Q: What does DFT (r2SCAN) give for ordered Ba0.2Ca0.8Te [C2/m, monoclinic] (-3% (001) biaxial strain)?
A: The lowest optical phonon frequency at Γ (imaginary shown as negative) is 57.36 cm-1.

Task: estimate the DFT-PBEsol result for SiSe2 [I-42d, tetragonal].
Answer: lowest optical phonon frequency at Γ (imaginary shown as negative) 64.77 cm-1, Tr(κ_L)/3 at 300 K 4.536 W m⁻¹ K⁻¹, κ_L perpendicular to c at 300 K 4.178 W m⁻¹ K⁻¹, lattice thermal conductivity κ_L along c at 300 K 5.250 W m⁻¹ K⁻¹ and orientation-averaged phonon thermal conductivity at 300 K for isotopically pure material 4.710 W m⁻¹ K⁻¹

Q: What does rVV10 give for ordered In0.5Ga0.5S0.75Se0.25 [Cm, monoclinic] (+3% (100) biaxial strain)?
A: The lowest optical phonon frequency at Γ (imaginary shown as negative) is 50.78 cm-1.

Q: What does DFT (r2SCAN) give for ordered Cd0.25Zn0.75Te [Pm, monoclinic] (constrained to the MgZn3Te4 lattice)?
A: The lowest optical phonon frequency at Γ (imaginary shown as negative) is 32.20 cm-1, the relative permittivity ε_r (electronic contribution, averaged over directions) is 7.597 and the polarization-averaged long-wavelength refractive index is 2.756.

Q: What does SevenNet-l3i5 (machine-learned potential) give for TaCoGe [P63mc, hexagonal]?
A: The lowest optical phonon frequency at Γ (imaginary shown as negative) is 90.10 cm-1.

Task: estimate the DFT-PBEsol result for K2NaLuF6 [I4/m, tetragonal].
Answer: lowest optical phonon frequency at Γ (imaginary shown as negative) -47.99 cm-1, relative permittivity ε_r (electronic contribution, averaged over directions) 2.081, polarization-averaged long-wavelength refractive index 1.443 and double refraction (n_e − n_o) 0.007

Q: What does hybrid DFT (HSE06) give for TaRhPt [P63/mmc, hexagonal] (constrained to the TaRhCo lattice)?
A: The lowest optical phonon frequency at Γ (imaginary shown as negative) is 85.92 cm-1.

Task: estimate the BEEF-vdW result for CuAgIn2Se2Te2 [P1, triclinic].
Answer: lowest optical phonon frequency at Γ (imaginary shown as negative) 34.44 cm-1

Task: estimate the PET-MAD-S 1.6 (machine-learned potential) result for LuO2 [P-1, triclinic].
Answer: lowest optical phonon frequency at Γ (imaginary shown as negative) -27.70 cm-1

Q: What does DFT-PBEsol give for Ba2Zn2AsSbF2 [P4mm, tetragonal] (-1.5% uniaxial strain parallel to [100]) (remark: doubtful: the smearing may have much effect on the result)?
A: The lowest optical phonon frequency at Γ (imaginary shown as negative) is 46.20 cm-1.

Q: What does DFT-PBEsol give for Pb3SnS4 [C2/m, monoclinic] (-1.5% (001) biaxial strain) (remark: doubtful: differences from other cells or methods may come from unequal k-meshes, smearings or other settings)?
A: The lowest optical phonon frequency at Γ (imaginary shown as negative) is 51.30 cm-1.

Q: What does DFT-PBEsol give for RaAlInTe4 [I222, orthorhombic] (+2.4% uniaxial strain parallel to [100])?
A: The lowest optical phonon frequency at Γ (imaginary shown as negative) is 23.33 cm-1.